Calculated properties

We ran DFT (r2SCAN) on Mg replacing Si neighboring a H interstitial in alpha-quartz SiO₂ (space group #154) (spin state with total moment 0 μB for defect charge +1 and 1 μB for defect charge 0, metastable form of the defect at charge 0) (remark: it has rearranged away from the named sites; one vibration describes it poorly; such barriers missed their lab check, and real ones can be far lower) and found that its classical h⁺ capture barrier (CCD curve crossing, q_initial = 0) is 0.46 eV. When a Ti interstitial in monoclinic HfO₂ (space group #14) (spin-polarized, total moment 0 μB at charge state +4 and 1 μB at charge state +3) is calculated with DD-r2SCAN (remark: the host also self-traps holes; such barriers missed their lab check, and real ones can be far lower), the classical h⁺ capture barrier (CCD curve crossing, q_initial = +3) is 0.27 eV and the hole capture barrier from Marcus theory (initial charge state +3) is 0.22 eV.